DFT results

| Compound | Space group | Case | Functional | N(E) within ~0.4 eV of E_F [states/eV per atom] |
|---|---|---|---|---|
| intermetallic HfFeAl5 | P4/mmm, No. 123 | Mo replacing Fe, 1 of 4 replaced | HSE06 | 0.336 |